First-principles data

Calculations on wurtzite-stannite copper zinc tin sulphide with DFT (PBEsol) yield a structural energy difference relative to the I-4 form of 8.19 meV atom⁻¹. Calculations on LiH2N (space group Fddd, No. 70) with SCAN (remark: doubtful: it includes the strain energy of another functional's geometry) yield a structural energy difference relative to the I-4 form of 1.67 meV atom⁻¹.